Calculated properties

Q: What does PET-MAD-S 1.6+D3(BJ) (machine-learned potential) give for Cd₅HgSe₃Te₃ (#156)?
A: The lowest optical phonon at the zone centre (negative if imaginary) is 13.08 cm⁻¹, the mean lattice thermal conductivity at 300 K is 1.242 W/(m K), the lattice thermal conductivity across the c axis at 300 K is 1.308 W/(m K), the lattice thermal conductivity along the c axis at 300 K is 1.110 W/(m K) and the mean lattice thermal conductivity at 300 K with a single isotope of each element is 1.249 W/(m K).